Calculated properties

crystal	case	method	remark	ε(+2/+1) − E_VBM (monoclinic HfO2) [eV]
an O vacancy with added 2 F near the interface of monoclinic HfO2(001) on amorphous SiO2	5.9 Å into the monoclinic HfO2 from interface 1	TASK	one site in one model; involves a charge at which the stack's own anions bond to each other; its depth differs with its charge; the same calculation in HSE06 missed its lab check	0.46